Simulation summary

compound, space group, system, theory, remark, result
K2NaGaI4, P2/m, "Se incorporated on the I sublattice (Se_I) (next to 2 Ga, 3 K and 1 Na), 6.25% Se", hybrid DFT (HSE06), doubtful: the cell's symmetry or starting geometry may have kept it from a lower structure, computed widest gap near the Fermi level 2.526 eV; computed gap between filled and empty levels 0.574 eV; largest spin moment on one atom 0.223 μB
Be4ZnCd3S2Te6, Fmm2, -, hybrid DFT (HSE06), -, formation energy -0.54 eV/atom
Sc2Rh3Ga (10-10) surface, P-3m1, 11.4 Å film, hybrid DFT (HSE06), -, density of states within about 0.2 eV of the Fermi level 0.341 states/eV per atom
scandium orthoniobate (ScNbO4), C2/m, -, DFT (LDA), doubtful: it includes the strain energy of another functional's geometry, formation energy -3.36 eV/atom